crystal & space group & functional & remark & ΔH_f [eV/atom] \\
\hline
Zr₄HfBN₄ & Cm, #8 & SCAN+rVV10 & doubtful: it includes the strain energy of another functional's geometry & -1.81 \\